Calculated properties

Formula & Space group & System & Functional & Interfacial work of adhesion to (111)-oriented copper, with both relaxation and energies from an ML potential rather than DFT [J m⁻²] & MLIP wetting ratio with Cu(111) (MLIP-relaxed structure, no DFT relaxation) \\
\hline
Ga3Nb4Lu2C3 & Cmcm & partner: Cu(111), face: (0 0 1) & a learned potential, on a structure that it relaxed and DFT didn't & 3.56 & 1.00 \\
LuRu2Ga & Fm-3m & partner: Cu(111), face: (0 0 1) & a learned potential, on a structure that it relaxed and DFT didn't & 3.59 & 1.01 \\